Calculated properties

Crystal; Case; Theory; Remark; Stress along the loading direction at 9% strain [GPa]; Stress along the loading direction at 9.75% strain [GPa]; Stress along the loading direction at 10.5% strain [GPa]; Stress along the loading direction at 12% strain [GPa]
the Σ59 (553)[1-10] symmetric tilt grain boundary in fcc Cu; pulled along its normal at 0 K with the lateral lattice held, 50-site bicrystal 2.5 Å across at its narrowest with boundaries 12 Å apart, 450 eV cutoff, strain counted from the clean bicrystal's length, tension positive; r²SCAN; a rearranged structure's, as it has already given way in part; 11.8; 12.5; 9.5; 10.9